| Crystal | Space group | System | Functional | Calculated band gap [eV] |
|---|---|---|---|---|
| Y2NBr2Cl | C2/m, monoclinic | - | r²SCAN+rVV10 | 2.20 |
| Ba3V1.3Nb0.7O8 | R-3m | random alloy | HSE06 | 5.47 |
| ZnSnSb0.75As1.25 | I-42d | random alloy | HSE06 | 0.49 |
| Ba3VPO8 | R-3m | random alloy | HSE06 | 5.35 |